Formula, Symmetry, Case, Theory, Remark, Density of states within about 0.2 eV of the Fermi level [states/eV per atom]
(110)-oriented La3AuGa2 surface, "P4/mmm, #123", slab thickness = 7.9 Å, r2SCAN, -, 0.918
(100)-oriented Pd2PtSn2 surface, "Cmc21, #36", slab thickness = 6.5 Å, r2SCAN+D3(BJ)-ATM, doubtful, 0.372